Task: estimate the B3LYP-D4/C-PCM result for the third transition state of Ga-P bond oxidation in a Ga(OH)2(H2O)-PH2 cluster representing GaP, by H2O2 in water (1 further explicit water, etchant at 1 mol/L, multistep oxidation; at this point: P-O forms, Ga-P breaks, O-O breaks and H transfer).
Answer: Ga-P distance (bond to the leaving group) 2.889 Å and magnitude of the imaginary frequency 567 cm-1